Simulation summary

TPSS run on Al3Ge2 (P4/mbm) finished: calculated electronic band gap = 0.00 eV